* hcp Ru [P63/mmc], +3% uniaxial strain along [0001], other dimensions held: GFN1-xTB (tight binding) lowest optical phonon at the zone centre (negative if imaginary) 124.8 cm⁻¹
* Ti3Mo [#129]: MACE-MPA-0 (machine-learned potential) lowest optical phonon at the zone centre (negative if imaginary) 52.54 cm⁻¹
* MgCdGe2As4 [#82], +2% uniaxial strain along [100]: PET-OMat-S (machine-learned potential) lowest optical phonon at the zone centre (negative if imaginary) 51.01 cm⁻¹
* WPt3In2 [#123]: DFT-PBEsol lowest optical phonon at the zone centre (negative if imaginary) 35.14 cm⁻¹
* Cu2CdSnSeTe3 [#8], -1.5% uniaxial strain along [010]: MACE-MPA-0 (machine-learned potential) lowest optical phonon at the zone centre (negative if imaginary) 43.69 cm⁻¹
* Mg2ScPd2 [#12]: DFT-HSE06 lowest optical phonon at the zone centre (negative if imaginary) 82.63 cm⁻¹
* Ta2W2Mo [#107], +1% uniaxial strain along [100]: EAM (force field) lowest optical phonon at the zone centre (negative if imaginary) 92.76 cm⁻¹
* Mg2W3O8 [#186]: DFT-PBEsol (remark: doubtful: the cells may differ in a second way, such as a distortion that only some of them made, so their differences needn't come from the stated change) lowest optical phonon at the zone centre (negative if imaginary) 47.65 cm⁻¹
* Mg4O3F2 [#12]: PET-OMAD-S (machine-learned potential) lowest optical phonon at the zone centre (negative if imaginary) 191.9 cm⁻¹, mean lattice thermal conductivity at 300 K 11.26 W/(m K), mean lattice thermal conductivity at 300 K with a single isotope of each element 11.49 W/(m K)
* KLiTe [P-6m2]: WC lowest optical phonon at the zone centre (negative if imaginary) 93.90 cm⁻¹
* L12 TiPt3 [#221], +2% uniaxial strain along [111]: PET-OMat-S (machine-learned potential) lowest optical phonon at the zone centre (negative if imaginary) 91.50 cm⁻¹
* LiSr2AgP2 [P-6m2]: BEEF-vdW lowest optical phonon at the zone centre (negative if imaginary) 28.33 cm⁻¹